r²SCAN run on amorphous In-Zn-O with In:Zn = 1:3, O atom (bonded to 4 Zn; 3.09 Å from the defect) at an O vacancy (charge +2; the missing O was bonded to 1 In and 3 Zn; nearest metals Zn at 1.9 Å, In at 2.6 Å, Zn at 2.7 Å, Zn at 2.7 Å and Zn at 3.1 Å) (remark: such values missed their lab check; a learned potential made the glass) finished: quadrupole coupling C_Q of ¹⁷O = 1.54 MHz, field-gradient asymmetry η = 0.64
HSE06 on r2SCAN geometries run on amorphous InGaZnO4 generated with a cooling rate of 270 K/ps, O atom (bonded to 1 In, 1 Ga and 2 Zn; 2.50 Å from the defect) at an O vacancy holding two H (charge 0; as two H on metals; the missing O was bonded to 2 In and 2 Ga; nearest metals Ga at 1.8 Å, In at 2.1 Å, Ga at 2.4 Å, In at 2.5 Å and In at 3.6 Å) (remark: such values missed their lab check; a learned potential made the glass; the sign means little, as η is near 1) finished: quadrupole coupling C_Q of ¹⁷O = 5.03 MHz